Calculations on CaRuCuSi2 (space group C2) with DFT-r2SCAN yield a ΔEf of -0.59 eV per atom.
Calculations on AuCu2Hf3Zn3 (space group #189) with DFT-HSE06 (remark: doubtful: it includes the strain energy of another functional's geometry) yield a ΔEf of -0.24 eV per atom.
With rVV10, we obtain for CuLa4PdZn2 (space group #187) a ΔEf of -0.32 eV per atom.
Calculations on Pb3SSe4Sn2 (space group #160) with PET-OMat-S (machine-learned potential) yield a ΔEf of -0.51 eV per atom.
Calculations on Fe7SnAl4 (space group P-3m1) with DFT-HSE06 (remark: doubtful) yield a ΔEf of -0.06 eV per atom.
With DFT-HSE06, we obtain for AlBa3GeSn2 (space group #44) a ΔEf of -0.64 eV per atom.
With GAM, we obtain for Mg2PN3 (space group Cmc21) a ΔEf of -0.61 eV per atom.
With DFT-r2SCAN, we obtain for ZrV2WN2 (space group I-4m2) a ΔEf of -0.90 eV per atom.